DFT results

Formula	Symmetry	Method	Formation enthalpy [eV/atom]
Cu2 Sr5 Zn1	I4/mcm	r2SCAN meta-GGA	0.0
Ag1 Rh5 Se8	F-43m	r2SCAN meta-GGA	-0.4
LiPa2PuS4	P2/m	r2SCAN meta-GGA	-1.8
BaYbPBr	R3m	r2SCAN+rVV10	-1.8
Si1 Ta4 Zn1	P4/mcc	r2SCAN meta-GGA	-0.3
Al1 In1 Mo1 O6	P42nm	r2SCAN meta-GGA	-2.3
Ba1 Ge4 Sr1	Immm	r2SCAN meta-GGA	-0.5
Au2 Sc2 Zr1	P4/mbm	r2SCAN meta-GGA	-0.6
Br2 F8 Ra1	I-4	r2SCAN meta-GGA	-1.9
Cu2 Li7 N3	R-3m	r2SCAN meta-GGA	-0.4
BaYS2F	P4/mmm	r2SCAN+rVV10	-3.0
Ag1 Ca1 S3 Y1	Cmcm	r2SCAN meta-GGA	-1.8
Ag6ZnIn	P4/mmm	r2SCAN meta-GGA	0.0
Na2(NH3)3BC3N3	Cmc21	r2SCAN+rVV10	-0.3
SrMgIn2	Pnma	r2SCAN meta-GGA	-0.4
In1 Mn1 Te3 Zr1	Cmcm	r2SCAN+rVV10	-0.7
Cr4 Sn1 Te8	R-3m	r2SCAN+rVV10	-0.3
PdSnGe	F-43m	r2SCAN meta-GGA	-0.2
Br7 Tl4 V1	C2/m	r2SCAN+U+rVV10	-1.0
Li2 Mo3 S4	P1	r2SCAN meta-GGA	-1.1
Rb2NaNi2F7	I4/mmm	r2SCAN+U	-2.7
Cl3 I1 W1	C2/c	r2SCAN+U+rVV10	-0.8
S4 Th1 U3	Cmmm	r2SCAN meta-GGA	-1.8
TmNiGa2	Cmcm	r2SCAN meta-GGA	-0.7